## IrFeMnSi (space group F-43m)
r²SCAN + SOC results
Mn orbital magnetic moment (spin quantization axis along [1 −1 1]): 0.038 μ_B
Mn orbital magnetic moment (spin quantization axis along [110]): 0.045 μ_B

## VCa3N3 (space group Cmcm)
r²SCAN shifted to the HSE06 gap results
α at 589 nm (direct transitions only): 37 per μm

## AgOCN (space group P21/m)
r²SCAN+rVV10 results
vibrational contribution to the entropy at 50 K: 24.0 J/(mol K)
vibrational contribution to the entropy at 100 K: 50.8 J/(mol K)
vibrational contribution to the entropy at 200 K: 88.8 J/(mol K)
vibrational contribution to the entropy at 298 K: 115.6 J/(mol K)
vibrational contribution to the entropy at 600 K: 170.4 J/(mol K)
vibrational contribution to the entropy at 1000 K: 215.2 J/(mol K)
experiment: standard entropy = 121.39 J/(mol K) (cyanate)

## rhombohedral LaAlO3 (space group R-3c), Ca on La's site next to Mg on Al's site
HSE06 hybrid DFT results
remark: the host may rearrange around Ca_La–Mg_Al(+2); a level of Ca_La–Mg_Al may be missing; shallow levels aren't counted
highest stable q: 2 e

## ZnGa3ON3 (space group P1), Al on Zn's site, site 1a at 0.49 0.5 0.5, in equilibrium with the phases into which the crystal would decompose
r²SCAN with HSE06 band edges results
remark: further charges may be stable
formation energy with the Fermi level at midgap: 0.16 eV

## GaIr2BaAs (space group I4mm), 193Ir Mössbauer parameters
r2SCAN meta-GGA results
quadrupole splitting (QS) at the Ir site: 1.32 mm/s
electric field gradient Vzz at Ir: 8.53 ×10²¹ V/m²
η of the EFG at Ir: 0.12

## TiMnO4 (space group I-4m2)
r²SCAN + SOC results
manganese orbital moment m_orb for S ∥ c: -0.016 μ_B
local orbital moment on Mn for spin quantisation along the a axis: -0.015 μ_B

## glassy Ga8Te71Se21
r2SCAN meta-GGA results
static relative permittivity: 25.358

## Pt2Rh5Ru (space group I4/mmm)
r2SCAN meta-GGA results
electric field gradient Vzz at Pt: 3.65 ×10²¹ V/m²
η of the EFG at Pt: 0.00

## Sn4AgPt3Y2 (space group P-4m2)
r2SCAN meta-GGA results
electric field gradient Vzz at Ag: -0.53 ×10²¹ V/m²

## CdC4N2H4Cl2 (space group C2/m), holes
HSE06 + SOC results
Seebeck coefficient (1e+18 cm⁻³ doping, 300 K): 649 μV/K
Seebeck coefficient (1e+19 cm⁻³ doping, 300 K): 452 μV/K
Seebeck coefficient (1e+20 cm⁻³ doping, 300 K): 262 μV/K
Seebeck coefficient (1e+21 cm⁻³ doping, 300 K): 100 μV/K

## MgZn4Se5 (space group P3m1), holes
HSE06 + SOC results
Seebeck coefficient (1e+18 cm⁻³ doping, 300 K): 422 μV/K
Seebeck coefficient (1e+19 cm⁻³ doping, 300 K): 238 μV/K
Seebeck coefficient (1e+20 cm⁻³ doping, 300 K): 130 μV/K
Seebeck coefficient (1e+21 cm⁻³ doping, 300 K): 40 μV/K

## GaIrNiHf (space group I-4m2), 193Ir Mössbauer parameters
r2SCAN meta-GGA results
quadrupole splitting (QS) at the Ir site: -1.87 mm/s
electric field gradient Vzz at Ir: -12.1 ×10²¹ V/m²
η of the EFG at Ir: 0.00

## BiClTe on GeBi2Te4
r²SCAN+rVV10 results
interface dipole (ID): -0.009 eV

## FeCr2N (space group Cmcm)
r²SCAN + SOC results
orbital magnetic moment of iron with spins along the b axis: 0.059 μ_B
local orbital moment on Cr for spin quantisation along the a axis: -0.018 μ_B
local orbital moment on Fe for spin quantisation along the a axis: 0.054 μ_B

## Au2MnNb (space group P4/mmm)
r²SCAN + SOC results
magnetocrystalline anisotropy K: 0.32 MJ/m³
MAE: 0.13 meV per magnetic atom